First-principles data

A Re-on-Mo substitution in hexagonal Mo-Ni compound MoNi3 [P63/mmc] (1 out of 6) was studied in HSE06 hybrid DFT, where its average DOS within approximately ±0.4 eV of the Fermi level equals 0.718 states/eV per atom.
Within r2SCAN meta-GGA, tetragonal Pd-Au-Zn compound Pd2AuZn3 [P4/mmm] is found to have a lattice constant a of 2.950 Å and a length of lattice vector c of 10.01 Å.
In experiments on undoped Cu2CdSnSe4 (tetragonal, I-42m), the band gap is 0.96 eV. Sc substituting for Sn in stannite Cu2CdSnSe4 [I-42m] (1 in 4) was studied in OFR2, where its calculated largest spacing between adjacent energy levels near the Fermi level equals 0.252 eV and its calculated electronic gap between occupied and empty levels equals 0.000 eV.
Within DFT (PBEsol), trigonal Mn-Fe-Co compound Mn2Fe5Co [P3m1] is found to have an average DOS within approximately ±0.2 eV of the Fermi level of 1.244 states/eV per atom, an isotropic shear modulus μ (Hill approximation) of 188.4 GPa, a Hill Young's modulus EH of 472.2 GPa, an elastic tensor component C11 of 568.7 GPa, an elastic tensor component C12 of 210.0 GPa and an elastic tensor component C13 of 166.6 GPa.